First-principles data

We ran DFT-HSE06 on CdC2O2N2H6I2 (space group P-1) and found that its computed smallest direct gap is 4.09 eV.

When Rb₃GdBr₆ (space group C2) is calculated with DFT-HSE06, the computed smallest direct gap is 5.62 eV.

When Sr₃Mg₈Cr(PO₄)₈ (space group P1̄) is calculated with PBE0, the computed smallest direct gap is 4.52 eV, the crystal density is 3.01 g cm⁻³ and the formation energy with respect to competing phases is 21 meV/atom.

When SrBi₂O₆ (space group P3̄1m) is calculated with DFT-HSE06, the computed smallest direct gap is 3.05 eV, the computed Eg (with SOC) is 2.96 eV, the crystal density is 6.97 g cm⁻³ and the formation energy with respect to competing phases is 24 meV/atom. When it is measured, the optical gap is 2.0 eV (diffuse reflectance).